Crystal & Symmetry & Case & Functional & Remark & Ballistic conductance fraction at undercoordinated sites [%] \\
\hline
Al3Sc & Pm-3m & free-standing 0.78 nm diameter [110] nanowire, 16 atoms per repeat, as Al12Sc4, 300 K, current along the wire, by projection on atomic spheres & r2SCAN & magnetic here, unlike the bulk, perhaps spuriously; functionals differ widely on its moments; its moments gain little, and may vanish with more k-points & 95.0 \\